Calculated properties

According to PBEsol ΔSCF on r²SCAN+rVV10 geometries, a surface Hf atom (bonded to 6 O, and to Cl of the adsorbate; 1.1 Å below the adsorbate-free surface's top heavy atom; one of 2 alike) beside intact adsorbed AlCl3 on bare (-111) surface of monoclinic HfO2 (adsorbate coverage of 0.76 per nm²) (remark: its lab check passed, but had no case like this; its calibration, in a metal, may not carry over; less sure for a transition metal in a compound) has a Hf 4f7/2 BE (vs. E_vac of the adsorbate-free surface, one-point calibration to experiment) of 21.42 eV.
According to DFT-r2SCAN, La on Zr's site next to interstitial H in monoclinic ZrO2 (P21/c) (charge 0) has a Q_O (Bader, single atom at r = 1.0 Å from the defect centre) of -1.38 e, a Q_O (Bader, single atom at r = 2.0 Å from the defect centre) of -1.29 e, a Q_O (Bader, single atom at r = 2.4 Å from the defect centre) of -1.30 e, a Q_O (Bader, single atom at r = 2.5 Å from the defect centre) of -1.35 e, an average partial charge from Bader analysis of 2 zirconium atoms 2.6 Å away from the defect center of 2.64 e and a Q_O (Bader, single atom at r = 2.8 Å from the defect centre) of -1.37 e.
According to r²SCAN+rVV10, a neutral Se atom on P's site in adsorbate-free InP(110) (1.47 nm² surface cell) has a q(Se) from Bader partitioning, first atomic layer of -0.82 e, a net Bader charge on the Se atom in the second atomic layer of -0.87 e, a q_Bader(Se), third atomic layer of -0.89 e, a Bader atomic charge of Se in the fourth atomic layer from the surface of -0.88 e and a Se Bader charge, sixth atomic layer of -0.87 e.
According to DFT-r2SCAN, O vacancy with added H near the amorphous HfO2/amorphous InGaZnO4 interface (distance from interface 2 into the amorphous InGaZnO4: 2.0 Å) (remark: one site in one model; the passivant doesn't stay bonded at the defect; its depth differs with its charge; this method missed its lab check) has an O–H bond length in charge state +3 of 0.973 Å, a harmonic O-H stretch frequency at charge +3 of 3637 cm^-1, an anharmonic ν(O-H), q = +3 of 3452 cm^-1, a harmonic O–²H stretching frequency, charge state +3 of 2647 cm^-1 and an anharmonic O-D LVM wavenumber, q = +3 of 2549 cm^-1.
According to DD-PBE0 on HSE06 geometries, a complex of a F-for-O substitution and a Mg-for-Al substitution (F_{O}–Mg_{Al}) in theta-Al2O3 (charge -1, spin 1/2, on the O site with 3 Al at a mean 1.83 Å and the Al site with 6 O at a mean 1.93 Å, about C1 symmetry, nucleus: Al with 6 O at 1.78 to 2.04 Å, 3.23 Å from the atom with the most spin) (remark: this charge is never the stable one; the isotropic part lacks core polarization) has a ²⁷Al Fermi contact coupling A_iso of 70.7 MHz and a ²⁷Al anisotropic hyperfine constant b (A∥ = a + 2b) of 2.76 MHz.
At the r²SCAN with semicore states level, a Ga atom (bonded to 4 O at 1.81 to 1.87 Å) in amorphous Ga-Zn oxide (Ga:Zn = 2:1) (defect-free, quenched sample 8) (remark: such values missed their lab check; a learned potential made the glass; the sign means little, as η is near 1) shows a ⁷¹Ga NMR quadrupolar coupling parameter C_Q of 12.6 MHz.
At the rev-vdW-DF2 level, *CH2 → *CH + *H on the Al/Ru-terminated RuAl(110) facet (remark: not checked against measurements) shows a ΔE_rxn (species adsorbed separately) of -0.67 eV.
According to PBEsol ΔSCF on r²SCAN+rVV10 geometries, a C atom (in C5H15N2Si; bonded to 3 H and N; one of 4 alike) of the adsorbed product of the step O-H* + SiMe2(NMe2)2 → O-SiMe(NMe2)2* + CH4 on α-cristobalite SiO2(101) slab with single (Q3) silanols at a coverage of 4.9 nm⁻² (adsorbate coverage of 0.61 per nm²) (remark: not checked against measurements; the product may have lower forms) has a C 1s core-electron binding energy shift (ΔCEBE) from C with 3 H and one N as bonded neighbors in an isolated Me2Si(NMe2)2 molecule of 0.03 eV.
According to HSE06 ΔSCF on r²SCAN geometries, a Ga atom (with a share of the trapped electrons; neighbours O at 1.86, 1.93 and 1.98 Å; nearest metal Ga at 2.44 Å; 1.39 Å from the defect) at an O vacancy with one H 3.0 Å away (charge -1; as H on metal; the missing O was bonded to 3 Ga; the metals nearest to the vacant site are Ga at 1.4 Å, Ga at 1.7 Å, Ga at 2.2 Å, Ga at 3.5 Å and Ga at 3.5 Å) in amorphous In-Ga-O with In:Ga = 1:5 (remark: not checked against measurements; a learned potential made the glass; metals trap two of the electrons, and in HSE06 such forms are almost never as stable as charge +1; includes a lasting rearrangement of the glass; without the cell's charged background, about 0.2 eV higher per unit of positive charge) has a gallium 2p core-level binding energy minus its mean value in the film without defects of -0.42 eV.
At the r²SCAN+rVV10 level, an NbOI2-type monolayer of TiOF2 (in a form that is antipolar, with alternate rows of cells reversed, on the polar form's lattice) (remark: not checked against measurements; the polar form is unstable) shows an energy change on going from the polar form to this one of -20.70 meV per 8-atom cell.
At the binary-encounter-Bethe (BEB) theory on G0W0 levels//ωB97X-D3(BJ) level, gaseous CHI3 (name: triiodomethane) (remark: not checked against measurements) shows a total ionisation cross section σ_ion for 10 eV electrons of 0.269 Å², a total ionisation cross section σ_ion for 12 eV electrons of 2.47 Å², a total ionisation cross section σ_ion for 15 eV electrons of 5.95 Å², a total ionisation cross section σ_ion for 20 eV electrons of 10.7 Å², a total ionisation cross section σ_ion for 30 eV electrons of 16.1 Å² and a total ionisation cross section σ_ion for 50 eV electrons of 19.0 Å².
According to DFT-PBEsol, the band of the rock of CH3 bonded to N (the 2nd highest in wavenumber of 4 such; 2 modes per cell) at the reacting site after the step SiMe3(NMe2) → SiMe3* + NMe2* on bare hexagonal La2O3(0001) (1.2 nm² cell) (remark: such values missed their lab check in r2SCAN+rVV10; the product may have lower forms) has an intensity-weighted centroid of the harmonic frequencies of 1093 cm^-1.
At the r²SCAN+rVV10 level, a Pca2_1 HfO2 (100) slab in vacuum (6 cation layers) (2 Nd_Hf (top cation layer) + 1 V_O per 1×2 cell, cell area 51 Å², clean slab, polar axis ∥ [001]) (remark: not checked against measurements; the doped film is only metastable; includes a lasting rearrangement of the host) shows a solution energy of Nd taking up hexagonal Nd2O3 and giving off monoclinic HfO2 of -0.248 eV per Nd and a doping-induced shift of the dopant-side vacuum level relative to the far-side vacuum level of -1.00 eV.
At the DFT-r2SCAN level, (0001) cleavage through a layer of substitutional Au on Ru sites in Ru (P63/mmc, No. 194) (3.95 Au atoms/nm² (1 per 4 primitive surface cells), charge-neutral supercell, cleaved between atomic layers 2.13 Å apart, Au on the relaxed cleavage surface) shows a work function (of the face with Au) of 5.1 eV.
According to harmonic transition-state theory on r²SCAN+rVV10//rev-vdW-DF2, Si3H8(ads) → SiH3SiH2(ads) + SiH3(ads) on Mo3Si(110) (Si termination, I precoverage 5.9 nm⁻²) (surface cell area 1.35 nm²) (remark: the same calculation in rev-vdW-DF2 missed its lab check on clean surfaces' barriers; the layer rearranges into a higher form than its reference, and a lower one may exist; no saddle, and the path may rise further) has a log10 of the reactive sticking coefficient at 300 °C, neglecting site blocking by the layer of -18.2.
At the DFT-r2SCAN level, vacancy-assisted Mn migration in Al3 Ti1 (I4/mmm, No. 139) (Mn substituting for Al together with an Al vacancy as the initial state, whose lowest-energy solute-vacancy complex places Mn on an Ti site) (remark: not checked against measurements; a lower, disordered structure isn't counted; the host rearranges differently round the pair and the lone vacancy) shows a solute–vacancy binding energy (positive = attractive) of 0.07 eV.
At the PBE0-D3(BJ) on r²SCAN+rVV10 geometries level, the reaction Zn-O + NH3 → Zn-NH2 + H-O of one molecule with one Zn-O bond in vitreous InGaZnO4 (at one 1.95 Å bond picked for a low transition state and for a low product, with the attacked Zn bonded to 4 O, and the leaving O to 2 Zn, 1 Ga and 1 In at angles of 90°, 104° and 157° to the bond) (remark: not checked against measurements; a learned potential made the glass; other bonds change too; the search is unsure in glasses with a metal) shows an energy of the unreacted molecule adjacent to the bond vs. the isolated molecule and guest-free glass of -0.86 eV.
According to transition-state theory on PBEsol with r²SCAN+rVV10's prefactor, one Ag adatom at the triangular-microfaceted B step of the Re(0001) surface (remark: the same calculation in r2SCAN+rVV10 missed its lab check on barriers; only a scale, as the barrier is under 3 kT) has an adatom jump rate per path on the terrace at 250 °C of 1.3e+11 s⁻¹ and an adatom jump rate per path on the terrace at 400 °C of 2.2e+11 s⁻¹.
According to HSE06 ΔSCF, an added O atom (bonded to 2 Si at 1.59 to 1.73 Å with an angle of 134°; 1.1 Å into the amorphous SiO2 from the Si0.75Ge0.25/SiO2 interface at the channel's upper face) at a Si dangling bond (backed by one Ge, one O and one Si) with added O (charge -1; 0.3 Å into the amorphous SiO2 from the Si0.75Ge0.25/SiO2 interface at the channel's upper face) in a stack of HfO2/SiO2/strained-Si0.75Ge0.25(001) stack (Si in-plane lattice parameter) (remark: atoms' shifts narrowly missed their lab check; one small model of the interface; the alloy is an ordered stand-in) has an O 1s BE shift vs. the mean BE inside defect-free a-SiO2 on the channel's top surface of -2.03 eV.
According to r²SCAN+rVV10, a tetragonal P4mm KNbO3(001) slab between two VN(001) contacts held at the same potential (16 cation planes thick, ending in NbO2 below and KO above, rock-salt VN strained to fit the film, started as one domain, polarized toward the top interface, polarity named as it started, at the interface that the polarization points toward) (remark: not checked against measurements; the film split into two opposed domains, so its polarization and field are only means) has a N_contacts/A for O(film)–V(electrode) of 6.3 per nm², a shortest distance from a film oxygen atom to an electrode vanadium atom of 1.69 Å, an average O–V contact length (O in the film, V in the electrode) of 1.69 Å, a N_contacts/A for K(film)–V(electrode) of 31.7 per nm², a shortest distance from a film potassium atom to an electrode vanadium atom of 2.99 Å and an average K–V contact length (K in the film, V in the electrode) of 3.44 Å.
At the HSE06 on r²SCAN geometries level, a Zn atom (bonded to 4 O; 3.87 Å from the defect) at an O vacancy (charge 0; the missing O was bonded to 1 In, 1 Ga and 2 Zn; nearest metals Zn at 1.6 Å, Zn at 1.6 Å, In at 2.0 Å, Ga at 2.3 Å and Zn at 3.3 Å) in In-Ga-Zn oxide (amorphous, 2:1:3 metal atomic ratio) (remark: such values missed their lab check; a learned potential made the glass) shows a ⁶⁷Zn quadrupole coupling C_Q (eQV_zz/h) of -30.1 MHz.
According to r²SCAN+rVV10//rev-vdW-DF2, the reaction SiH2(CH3)2* → SiH(CH3)2* + H* on Pt(111) (remark: the same calculation in rev-vdW-DF2 missed its lab check; it probably has a faster way to split; no saddle was found on the path; a reactant or product has no intact minimum) has an apparent activation energy along the proposed path, relative to the reactant in the gas phase of -0.50 eV.
At the LDA on r²SCAN+rVV10 geometries level, a vacuum-separated HfO2 (-111) slab containing 6 cation layers and constructed from the monoclinic structure (space group P21/c) (2 Hf of the second cation layer replaced by Sc, with 1 O vacancy, per 44 Å² cell, no adsorbates) (remark: not checked against measurements; includes a move of the O vacancy to the surface) shows a Sc incorporation energy from bixbyite Sc2O3 with monoclinic HfO2 formed of 0.421 eV per Sc and a doping-induced shift of the dopant-side vacuum level relative to the far-side vacuum level of -0.66 eV.
According to DD-PBE0 on HSE06 geometries, a complex of a Si-for-B substitution and the B vacancy (Si_{B}–V_{B}) in cubic BN (charge +1, spin 3/2, about Cs symmetry, nucleus: N with 2 B at 1.52 Å and 1 Si at 1.65 Å, 2.6 Å from the atom with the most spin) has an a_iso(¹⁴N) of 18.8 MHz, a dipolar hyperfine coupling T of ¹⁴N (A∥ = A_iso + 2T) of 5.36 MHz, a quadrupolar coupling constant CQ for nitrogen-14 of -0.71 MHz and a Voronoi atomic spin population ρ of 0.311 electrons.